Simulation summary

Calculations on C on the O site (4-fold site) in tetragonal Ge1 O8 Zr3 (I-42m) (site fraction 1/16) with DFT-HSE06 yield a calculated maximum gap around the Fermi energy of 2.632 eV, a calculated energy gap between occupied and unoccupied states of 2.632 eV and a total spin magnetic moment of the cell of 2 μ_B. With DFT-r2SCAN, we obtain for MgCd2S2Se (Cm) a calculated maximum gap around the Fermi energy of 1.977 eV and a calculated energy gap between occupied and unoccupied states of 1.977 eV.